Simulation summary

Q: What does PBE+D3(BJ) give for InGa₂Al₂Sb₅ in Imm2 (under biaxial strain of +2% in the (100) plane)?
A: The strain energy is 7.778 meV/atom and the mean in-plane stress σ∥ (positive = tensile) is 1.990 GPa.

Task: estimate the MACE-MPA-0 (machine-learned potential) result for Ti₂CO₂ in I4̄m2 (at a pressure of 2 GPa).
Answer: cell volume per atom 14.1 Å³/atom